Calculated properties

At the PET-OMAD-S (machine-learned potential) level, KNaBa2Br6 (R3) shows a G_VRH of 4.09 GPa, a modulus of elasticity (Hill average) of 11.18 GPa, a C11 of 23.58 GPa, a C12 of 15.17 GPa, a C13 of 11.54 GPa and a C33 of 12.69 GPa.
According to DFT-r2SCAN, the Ni-In-Bi compound Ni3In2Bi (P6_3/mmc, #194) has a formation enthalpy of -0.10 eV per atom.